Calculated properties

Within PET-OMat-S+D3(BJ) (machine-learned potential), InAl₂Se₃ [C2/m] is found to have a highest Γ-point phonon frequency of the simulation cell of 431.7 cm⁻¹.
Within r2SCAN+D3(BJ), Zr₄P₂Se₃S [Pm] (remark: without LO-TO splitting) is found to have a top zone-centre optical mode of 382 cm⁻¹.
Within DFT (PBEsol), half-Heusler TiIrAs [F-43m] (+0.5% biaxial strain in the (001) plane) is found to have a computed minimum vertical band gap of 0.804 eV.
YGa2AlAs4 [I-42m] was studied in PET-OMAD-S (machine-learned potential) (remark: without LO-TO splitting), where its top zone-centre optical mode equals 335 cm⁻¹.
WMoSiGe₃ [Cm] was studied in HSE06 hybrid DFT, where its computed energy gap equals 0.00 eV.
Within HSE06 hybrid DFT, W2GaC [R3m] (-1.2% biaxial strain in the (0001) plane) is found to have a cell volume per atom of 12.9 Å³/atom.
ScMoN3 [Pmc21] was studied in DFT-LDA, where its electron band mass equals 0.87 m_0.
Within r2SCAN meta-GGA, TiAgNiAl [F4̄3m] (on the lattice of TiRhNiAl) is found to have a mean nearest-neighbour distance of 2.590 Å and a mean bond length between the Ag site and its 8 nearest neighbours of 2.590 Å.